Computed values

With PBE, we obtain for Pt3IrAl4 [R3] (+2% uniaxial strain along [0001], other dimensions held) an electronic density of states near the Fermi level (within about 0.2 eV) of 0.474 states/eV per atom, a strain energy per atom of 4.988 meV/atom and a uniaxial stress (tension positive) of 5.279 GPa. With PBEsol, we obtain for an atomically thin sheet of Te2W (ε_biax = -0.8% in plane) an electronic density of states near the Fermi level (within about 0.2 eV) of 0.176 states/eV per atom, a strain energy per atom of 2.144 meV/atom and an avg. in-plane σ_2D (tension > 0) of -1.164 N/m. Calculations on Ag [I4/mmm] with PBEsol yield an electronic density of states near the Fermi level (within about 0.2 eV) of 0.273 states/eV per atom and an average electron speed at the Fermi level of 13.95 10⁵ m/s. Calculations on AlRu [R-3m] with PBE+rVV10L yield an electronic density of states near the Fermi level (within about 0.2 eV) of 0.749 states/eV per atom and an average electron speed at the Fermi level of 4.209 10⁵ m/s. With r2SCAN, we obtain for IIn4O4P [C2/m] (+1% uniaxial strain parallel to [100]) (remark: doubtful: the average over energy may be far from the value at the Fermi level itself, and can even change the other way) an electronic density of states near the Fermi level (within about 0.2 eV) of 0.273 states/eV per atom. With optB88-vdW, we obtain for stannite-type Cu2GeTe4Zn ((001) biaxial strain, ε = +0.8%) (remark: doubtful) an electronic density of states near the Fermi level (within about 0.2 eV) of 0.079 states/eV per atom. With LDA, we obtain for Co3Fe3Pt2 [P-4m2] an electronic density of states near the Fermi level (within about 0.2 eV) of 1.100 states/eV per atom, a spin polarization near E_F of -43.87 % and a max. atomic spin moment m_s of 2.646 μ_B. With r2SCAN, we obtain for γ''-FeN ((001) biaxial strain, ε = +2.4%) an electronic density of states near the Fermi level (within about 0.2 eV) of 0.574 states/eV per atom, an average electron speed at the Fermi level of 3.897 10⁵ m/s, a strain energy per atom of 10.09 meV/atom and an average of the two in-plane principal stresses (tension taken as positive) of 7.139 GPa. Calculations on O4TaTi [I-4m2] with r2SCAN yield an electronic density of states near the Fermi level (within about 0.2 eV) of 0.406 states/eV per atom, a spin polarization near E_F of 83.72 % and a max. atomic spin moment m_s of 0.540 μ_B. Calculations on BNb4PTe2 [P-3m1] ((0001) biaxial strain, ε = -1.5%) with PBE yield an electronic density of states near the Fermi level (within about 0.2 eV) of 0.589 states/eV per atom, a strain energy per atom of 4.152 meV/atom and an average of the two in-plane principal stresses (tension taken as positive) of -2.237 GPa. Calculations on AsGaInSb [P3m1] ((0001) biaxial strain, ε = +1%) with PBE yield an electronic density of states near the Fermi level (within about 0.2 eV) of 0.118 states/eV per atom, a strain energy per atom of 1.611 meV/atom and an average of the two in-plane principal stresses (tension taken as positive) of 0.882 GPa. With LDA, we obtain for Cd3OSi [Pm-3m] (remark: doubtful) an electronic density of states near the Fermi level (within about 0.2 eV) of 0.432 states/eV per atom. With PBE, we obtain for B2 TiRu [Pm-3m] (at 6 GPa) an electronic density of states near the Fermi level (within about 0.2 eV) of 0.256 states/eV per atom and an average electron speed at the Fermi level of 7.291 10⁵ m/s. With LDA, we obtain for S3SeTiW [P3m1] an electronic density of states near the Fermi level (within about 0.2 eV) of 0.264 states/eV per atom. With WC, we obtain for La2PtO4 [I4/mmm] (remark: doubtful) an electronic density of states near the Fermi level (within about 0.2 eV) of 0.303 states/eV per atom. Calculations on CoFe4Ni3 [I4/mmm] (+3% uniaxial strain parallel to [001]) with PBEsol yield an electronic density of states near the Fermi level (within about 0.2 eV) of 0.898 states/eV per atom, a spin polarization near E_F of -32.75 %, a max. atomic spin moment m_s of 2.443 μ_B, a strain energy per atom of 4.543 meV/atom and a uniaxial stress (tension positive) of 4.769 GPa.